Calculated properties

At the LDA level, N2OSiZr [Cm] shows a mean interatomic distance between zirconium and its 4 nearest neighbouring atoms of 2.057 Å.
According to PBE, GeN8Si4Zr [P1] has a mean interatomic distance between zirconium and its 4 nearest neighbouring atoms of 2.023 Å.